Simulation summary

hybrid DFT (HSE06) gives V_N near the Si3N4/Si(001) interface (site in the amorphous Si3N4 film, 3.2 Å off interface 1, CN = 3 (Si)) (remark: one site in one model) a net spin polarization N↑ − N↓ in charge state +1 of 0.00 μB and a shortest Si–Si internuclear distance across the vacancy with defect charge q = +1 of 2.58 Å.

hybrid DFT (HSE06) gives the Re-on-W substitutional defect in unsupported monolayer 2H-WSe2 subjected to 2% equibiaxial compression (remark: such sites, shapes and spins missed their lab check) a total magnetic moment (spin only) in charge state +1 of 0.0 μB, a nearest-neighbour Re–Se distance in charge state +1 of 2.49 Å, a net Bader charge of Re in the +1 charge state of 0.62 e, a total magnetic moment (spin only) in charge state 0 of 1 μB, a nearest-neighbour Re–Se distance in charge state 0 of 2.46 Å and a net Bader charge of Re in the 0 charge state of 0.66 e.

hybrid DFT (HSE06) gives OH_S in free-standing monolayer 1T-HfS2 (remark: a carrier spreads over the cell; such sites, shapes and spins missed their lab check) a total magnetic moment (spin only) in charge state 0 of 1 μB.

hybrid DFT (HSE06) predicts that a Si dangling bond (backed by three O) with added H near the interface of SiO2 on Si(001) (model 3) (d_int = 3.6 Å (in a-SiO2, from interface #2)) (remark: one site in one model) has a net spin polarization N↑ − N↓ in charge state 0 of 0.00 μB.

hybrid DFT (HSE06) predicts that a Si dangling bond (backed by two N and one O) with added O near the interface of SiO2 on Si3N4 (d_int = 0.7 Å (in a-Si3N4, from interface #2)) (remark: one site in one model; the passivant also bonds to other atoms) has a net spin polarization N↑ − N↓ in charge state -1 of 0.00 μB, a d(O–Si), shortest bond of the O atom, q = -1 of 1.599 Å and an IAO charge of the O atom, charge state -1 of -0.92 e.

hybrid DFT (HSE06) gives P_S in free-standing puckered monolayer GeS (remark: such sites, shapes and spins missed their lab check) a total magnetic moment (spin only) in charge state +1 of 0.0 μB, a nearest-neighbour P–S distance in charge state +1 of 2.14 Å, a net Bader charge of P in the +1 charge state of -0.27 e, a total magnetic moment (spin only) in charge state 0 of 1 μB, a nearest-neighbour P–Ge distance in charge state 0 of 2.34 Å and a net Bader charge of P in the 0 charge state of -0.70 e.

hybrid DFT (HSE06) predicts that Cr on Mo's site beside an adatom of H in free-standing monolayer 2H-MoS2 (remark: may be a broken-symmetry spin state; such sites, shapes and spins missed their lab check) has a total magnetic moment (spin only) in charge state +1 of 0.0 μB and a total magnetic moment (spin only) in charge state 0 of 1 μB.

hybrid DFT (HSE06) gives a Si dangling bond (backed by one Ge, one O and one Si) with added H near the interface of HfO2/SiO2 on Si0.5Ge0.5(001) strained to Si (0.4 Å into the Si0.5Ge0.5 from interface 4, the lower (001) face of Si0.5Ge0.5 against SiO2) (remark: one site in one model) a net spin polarization N↑ − N↓ in charge state 0 of 0.00 μB.

hybrid DFT (HSE06) predicts that a vacancy of W in free-standing monolayer WS2 (2H) under 2% biaxial compression (remark: the spin is unsure; may be a broken-symmetry spin state; such sites, shapes and spins missed their lab check) has a total magnetic moment (spin only) in charge state -2 of 0.0 μB.

hybrid DFT (HSE06) predicts that an O vacancy near the interface of monoclinic HfO2(001) on amorphous SiO2 (3.5 Å into the monoclinic HfO2 from interface 2, at a site bonded to 3 Hf) (remark: one site in one model) has a net spin polarization N↑ − N↓ in charge state -1 of 1 μB, a shortest Hf–Hf internuclear distance across the vacancy with defect charge q = -1 of 3.11 Å and a largest atomic Hirshfeld spin population, on Hf, charge state -1 of 0.36 μB.

hybrid DFT (HSE06) gives substitutional indium (In_Hf) near the interface in an amorphous HfO2-on-InGaZn4O7 stack, both layers amorphous (site in the amorphous HfO2 film, 5.8 Å off interface 1, CN = 7 (O)) (remark: one site in one model) a net spin polarization N↑ − N↓ in charge state -1 of 0.00 μB, a d(In–O), shortest bond of the In atom, q = -1 of 2.155 Å and an IAO charge of the In atom, charge state -1 of 1.15 e.

hybrid DFT (HSE06) predicts that Mo-site Hf in free-standing 2H-MoTe2 single layer (remark: the spin is unsure; such sites, shapes and spins missed their lab check) has a total magnetic moment (spin only) in charge state +1 of 3 μB and a total magnetic moment (spin only) in charge state 0 of 2 μB.

hybrid DFT (HSE06) gives V_O defect in the interface region of a-Al2O3 on a-In3GaZn2O8 (1.4 Å from interface 2 in a-In3GaZn2O8, coordinated by 1 Ga, 2 In and 1 Zn) (remark: one site in one model) a net spin polarization N↑ − N↓ in charge state 0 of 0.00 μB and a d_min(Ga-Zn) across the vacancy, q = 0 of 3.03 Å.

hybrid DFT (HSE06) predicts that oxygen vacancy with incorporated sulfur near the interface between amorphous Al2O3 and the amorphous InGaZnO4 beneath it (d_int = 1.5 Å (in a-InGaZnO4, from interface #1)) (remark: one site in one model) has a net spin polarization N↑ − N↓ in charge state +2 of 0.00 μB, a d(S–O), shortest bond of the S atom, q = +2 of 1.673 Å and an IAO charge of the S atom, charge state +2 of 0.28 e.

hybrid DFT (HSE06) predicts that As atom occupying the B lattice site of a freestanding h-BN single layer (remark: such sites, shapes and spins missed their lab check) has a total magnetic moment (spin only) in charge state +1 of 1 μB, a nearest-neighbour As–N distance in charge state +1 of 1.76 Å, a net Bader charge of As in the +1 charge state of 1.87 e, a total magnetic moment (spin only) in charge state 0 of 0.0 μB, a nearest-neighbour As–N distance in charge state 0 of 1.83 Å and a net Bader charge of As in the 0 charge state of 1.59 e.

hybrid DFT (HSE06) gives a vacant oxygen site near the boundary between the Al2O3 overlayer and arsenic-terminated In0.5Ga0.5As(001) (1.0 Å into the amorphous Al2O3 from interface 1, the upper As-terminated (001) face of In0.5Ga0.5As against Al2O3, at a site bonded to 3 Al) (remark: one site in one model) a net spin polarization N↑ − N↓ in charge state 0 of 0.00 μB and a shortest Al–Al internuclear distance across the vacancy with defect charge q = 0 of 2.82 Å.

hybrid DFT (HSE06) predicts that a vacant Ge site near the interface between a pseudomorphic Si0.75Ge0.25 layer and its Si(001) substrate (d_int = 7.6 Å in Si0.75Ge0.25 (interface #1), 1NN shell: 2 Ge, 2 Si) (remark: one site in one model) has a net spin polarization N↑ − N↓ in charge state +2 of 0.00 μB and a d_min(Si-Ge) across the vacancy, q = +2 of 3.50 Å.

hybrid DFT (HSE06) predicts that a C dangling bond (backed by three Si) with added OH near the interface of SiO2 on the polar faces of 4H-SiC (interface 2 (SiO2 on the carbon face, (000-1), of 4H-SiC), 1.0 Å into the 4H-SiC) (remark: one site in one model) has a net spin polarization N↑ − N↓ in charge state 0 of 0.00 μB.

hybrid DFT (HSE06) predicts that a vacancy of Se in free-standing monolayer 2H-MoSe2 (remark: may be a broken-symmetry spin state; such sites, shapes and spins missed their lab check) has a total magnetic moment (spin only) in charge state -1 of 1 μB.

hybrid DFT (HSE06) predicts that interstitial oxygen close to the interface of amorphous Al2O3 with the (001) face of In2O3 in the bixbyite structure (layer: amorphous Al2O3, distance from interface 2: 1.9 Å, bonded atoms: 2 Al + 1 In (charge +2), 4 Al (charge -2)) (remark: one site in one model; the defect moves or rebonds away from this site; its depth differs with its charge) has a net spin polarization N↑ − N↓ in charge state +1 of 1 μB, a d(O–Al), shortest bond of the O atom, q = +1 of 1.831 Å, an IAO charge of the O atom, charge state +1 of -0.84 e and a largest atomic Hirshfeld spin population, on O, charge state +1 of 0.49 μB.

hybrid DFT (HSE06) gives V_O defect in the interface region of a-Hf0.5Zr0.5O2 on a-SiO2 (site in the amorphous SiO2 film, 3.1 Å off interface 1, CN = 2 (Si)) (remark: one site in one model) a net spin polarization N↑ − N↓ in charge state +2 of 0.00 μB and a shortest Si–Si internuclear distance across the vacancy with defect charge q = +2 of 3.91 Å.

hybrid DFT (HSE06) predicts that an N vacancy near the interface of Si3N4 deposited on the polar faces of GaN (3.3 Å inside GaN from its N-polar (000-1) interface with Si3N4 (interface 2), bonded to 4 Ga) (remark: one site in one model) has a net spin polarization N↑ − N↓ in charge state +1 of 0.00 μB and a shortest Ga–Ga internuclear distance across the vacancy with defect charge q = +1 of 3.00 Å.

hybrid DFT (HSE06) gives O vacancy close to the GaN(0001)/Al2O3 interface (1.7 Å from the N-face GaN (000-1) interface (interface 2) into the amorphous Al2O3, bonded to 3 Al) (remark: one site in one model) a net spin polarization N↑ − N↓ in charge state +1 of 1 μB, a shortest Al–Al internuclear distance across the vacancy with defect charge q = +1 of 3.44 Å and a largest atomic Hirshfeld spin population, on Al, charge state +1 of 0.28 μB.

hybrid DFT (HSE06) predicts that H interstitial near the amorphous SiO2/amorphous InGaZnO4 interface (within amorphous InGaZnO4, 6.0 Å off interface 2, attached to 1 O in charge state q = +1, to 1 In and 1 Zn in charge state q = -1) (remark: one site in one model) has a net spin polarization N↑ − N↓ in charge state -1 of 0.00 μB, a d(H–Zn), shortest bond of the H atom, q = -1 of 1.7 Å and an IAO charge of the H atom, charge state -1 of -0.39 e.